We ran MACE-MPA-0 (machine-learned potential) on Sr substituting for La in MgLaRhGe2 in I-4m2 (1 in 5) and found that its ΔE_sub is 1.0 eV.
When an Ag_{Rh} center in IrRhZnAl in No. 216 (1 out of 8) is calculated with optPBE-vdW (remark: doubtful), the ΔE_sub is 1.3 eV.
We ran DFT-PBEsol on Pd substituting for Al in A15 Mo3Al in Pm-3n (1 in 8) and found that its ΔE_sub is 1.4 eV.
When W substituting for Nb in PdNb2S6 in C2/m (1 in 6) is calculated with PET-OMAD-S (machine-learned potential) (remark: doubtful: it includes the strain energy of another functional's geometry), the ΔE_sub is 1.3 eV.
We ran DFT-r2SCAN on a Sn_{In} center (next to 2 Ca, 8 In and 2 Rh) in CaRhIn4 in No. 51 (1 out of 16) (remark: doubtful) and found that its ΔE_sub is 0.1 eV.
When a Sn_{Bi} center in IrBiS in No. 29 (1 out of 8) is calculated with DFT-PBEsol, the ΔE_sub is -0.2 eV.
We ran r²SCAN+rVV10 on a Mg_{In} center (site 1 of 3) in Pt3In2 in No. 194 (1 out of 16) and found that its ΔE_sub is -0.2 eV.
When a Hg_{In} center in Ag5InSn in No. 15 (1 out of 4) is calculated with DFT-PBEsol, the ΔE_sub is 0.2 eV.
We ran DFT-PBEsol on Ni substituting for Zn in Y4Au3Zn in P4/mmm (1 in 4) and found that its ΔE_sub is 0.2 eV.
When a Br_{S} center (4-fold site) in V4AlS8 in No. 216 (1 out of 16) is calculated with DFT-r2SCAN (remark: doubtful), the ΔE_sub is -1.4 eV.
We ran DFT-PBEsol on a Mn_{Cu} center in CoNi2Cu in No. 123 (1 out of 8) and found that its ΔE_sub is -0.1 eV.
We ran DFT-HSE06 on B substituting for C in Zr4CN3 in P4/mmm (1 in 4) and found that its ΔE_sub is 0.9 eV.